First-principles data

DFT-r2SCAN run on As₄IrNi₃Y₂ [P-4m2] finished: states at the Fermi level per eV per atom of its element (Y 4d) = 0.36, states at the Fermi level per eV per atom of its element (Ni 3d) = 0.51, states at the Fermi level per eV per atom of its element (Ir 5d) = 0.82, states at the Fermi level per eV per atom of its element (As 4s) = 0.029, states at the Fermi level per eV per atom of its element (As 4p) = 0.21
DFT-r2SCAN run on BaZn2F7 [Cmmm] finished: states at the Fermi level per eV per atom of its element (Ba 5d) = 0.004, states at the Fermi level per eV per atom of its element (Zn 3d) = 0.39, states at the Fermi level per eV per atom of its element (F 2p) = 0.43
DFT-r2SCAN run on Au₃Cd [Pm-3m] finished: states at the Fermi level per eV per atom of its element (Au 5d) = 0.086, states at the Fermi level per eV per atom of its element (Cd 4d) = 0.005
DFT-r2SCAN run on Al₄Cu₂Hf₃ [C2/m] finished: states at the Fermi level per eV per atom of its element (Hf 5d) = 0.79, states at the Fermi level per eV per atom of its element (Cu 3d) = 0.14, states at the Fermi level per eV per atom of its element (Al 3p) = 0.17
DFT-r2SCAN run on Cr₄Ni₁₅Zn [P4/mmm] finished: states at the Fermi level per eV per atom of its element (Cr 3d) = 1.11, states at the Fermi level per eV per atom of its element (Ni 3d) = 0.96, states at the Fermi level per eV per atom of its element (Zn 3d) = 0.013
r2SCAN+rVV10 run on CrSeTe [P3m1] finished: states at the Fermi level per eV per atom of its element (Cr 3d) = 0.37, states at the Fermi level per eV per atom of its element (Te 5s) = 0.010, states at the Fermi level per eV per atom of its element (Te 5p) = 0.52, states at the Fermi level per eV per atom of its element (Se 4p) = 0.33
DFT-r2SCAN run on La6Ni4RuAl3Sn [P-6m2] finished: states at the Fermi level per eV per atom of its element (Sn 5p) = 0.62
DFT-r2SCAN run on PaS₄U [I4₁/amd] finished: states at the Fermi level per eV per atom of its element (Pa 6d) = 0.044, states at the Fermi level per eV per atom of its element (Pa 5f) = 1.28, states at the Fermi level per eV per atom of its element (U 6d) = 0.076, states at the Fermi level per eV per atom of its element (U 5f) = 1.84, states at the Fermi level per eV per atom of its element (S 3p) = 0.035